DFT results

Within r2SCAN, rubidium silver germanide (RbAgGe$_2$) (space group P4/mmm) (remark: doubtful) is found to have a static dielectric constant of 6.1.

Within r2SCAN+D3(BJ), SnGe$_5$P$_6$ (space group Cm) is found to have a density of 4.114 g/cm³, a mean distance to the nearest neighbour of 2.355 Å, a lattice constant a of 6.362 Å, a lattice constant b of 11.02 Å, a lattice constant c of 7.974 Å and a β of the conventional cell of 105.4 °.